Calculated properties

r²SCAN run on monoclinic CdHg3SSeTe2 [Pm] finished: ΔH_mix relative to Hg3CdSe2Te2 (R3m) and Hg3CdS2Te2 (R3m) = -0.574 meV/atom